Simulation summary

- Au₄Cu₃ (I4/mmm), (100) surface, 7.3 Å thick: WC electron work function 4.8 eV
- IrAl₃ (Cmcm), (001) surface, 12.7 Å thick: r2SCAN electron work function 4.4 eV
- CoNi₅Zn₆ (Cmmm), (010) surface, 5.8 Å thick: PBEsol electron work function 4.7 eV
- CsCl-type LaTl (Pm3̄m), (110) surface, 8.3 Å thick: LDA electron work function 3.5 eV
- YZn₂Ga (P6₃/mmc), (101̄0) surface, 11.1 Å thick: PBEsol electron work function 3.2 eV
- Sc4SiSe3 (I4/mmm), (100) surface, 13.5 Å film: HSE06 electron work function 3.1 eV
- Y₂CuAl₃ (P6₃/mmc), (101̄0) surface, 4.8 Å thick: HSE06 electron work function 3.1 eV
- SrRh₂As₂ (I4/mmm), (100) surface, 8.1 Å thick: LDA electron work function 4.2 eV
- CoPtSe₄, neutral selenium on the cobalt site (SeCo) in a sheet, supercell size: 36 atoms: r²SCAN+rVV10 electron work function 5.6 eV
- layered LiMoO₂ (R3̄m), (101̄0) surface, 8.0 Å thick: HSE06 (remark: doubtful) electron work function 3.4 eV
- NbTi₂SnS₈ (C2), isolated sheet, number of layers: 1: r²SCAN+D3(BJ) electron work function 5.7 eV
- U₂N₂Te (I4/mmm), (101) surface, 3.7 Å thick: r2SCAN electron work function 2.8 eV
- 1T-TiSSe, isolated sheet, 2-layer slab: rev-vdW-DF2 (remark: doubtful) electron work function 5.7 eV
- Sc₄InC₂S (P6̄m2), (112̄0) surface, 5.0 Å thick: r2SCAN electron work function 3.3 eV
- Ti2ZnGe3 (Amm2), (010) surface, 3.7 Å film: r2SCAN electron work function 4.4 eV
- TaCoCuAl (P4mm), (110) surface, 9.9 Å thick: PBEsol electron work function 4.5 eV